| Crystal | Symmetry | Theory | Remark | Result |
|---|---|---|---|---|
| DyNi2Si2 | I4/mmm, No. 139 | r2SCAN | - | spectral width of the indefinite-permittivity range 0.00 eV; interband ε2 averaged over 800–2500 nm 28 |
| TiNi2Pd3 | Cmmm, No. 65 | r2SCAN | - | on-site magnetic moment m_Ti -0.14 Bohr magnetons; on-site magnetic moment m_Ni 0.51 Bohr magnetons |
| ZnTi3N2 | P6_3/mmc, No. 194 | r2SCAN | - | Bader volume averaged over Zn sites 20.7 Å3; Bader volume averaged over Ti sites 9.3 Å3; Bader volume averaged over N sites 11.3 Å3 |
| FrCa(CO3)F | P-62m, No. 189 | r2SCAN | - | me* (∥ ab) 0.46 m_e; electron effective mass along c 0.58 m_e |
| Tl3Cr2ZrSe6 | C2/m, No. 12 | r2SCAN+rVV10 | - | Fermi-level density of states 0.20 per eV per atom |
| TiPd2Cu2 | C2/m, No. 12 | r2SCAN | - | reflectance at 450 nm 56 %; reflectance at 550 nm 55 %; reflectance at 633 nm 55 %; reflectance at 650 nm 56 % |
| Ni4Rh2Pt3 | C2/m, No. 12 | r2SCAN | - | computed band-gap energy 0.0 eV |
| Co2Pt | C2/m, No. 12 | r2SCAN | - | plasma frequency 5.88 eV; rms electron group velocity at EF 4.73 ×10⁵ m/s; bulk resistivity × electron mean free path 9.18 ×10⁻¹⁶ Ω m²; lowest free-carrier plasma energy 5.74 eV; max. plasma freq. 6.14 eV; ρλ along the most favorable axis 8.57 ×10⁻¹⁶ Ω m² |
| Sr3La2PuTe6 | C2/m, No. 12 | r2SCAN+rVV10 | - | mean atoms-in-molecules (AIM) charge on Sr 1.42 e; mean atoms-in-molecules (AIM) charge on La 1.58 e; mean atoms-in-molecules (AIM) charge on Pu 1.37 e; mean atoms-in-molecules (AIM) charge on Te -1.46 e |
| Sc3Pd3In2Sn | Amm2, No. 38 | r2SCAN | metallic, and in good metals electrons carry most of the heat | B/G 2.48; speed of longitudinal sound waves 4.67 km/s; transverse wave speed cT 2.39 km/s; mean acoustic wave velocity 2.68 km/s; TD 298 K; minimum phonon thermal conductivity 0.73 W m-1 K-1 |
| InSnF3 | Cmc2_1, No. 36 | r2SCAN+rVV10 | - | mean atoms-in-molecules (AIM) charge on In 0.88 e; mean atoms-in-molecules (AIM) charge on Sn 1.56 e; mean atoms-in-molecules (AIM) charge on F -0.81 e |
| NaPtPaS3 | Cmcm, No. 63 | r2SCAN | - | energy offset between the first and second valence bands 0.01 eV |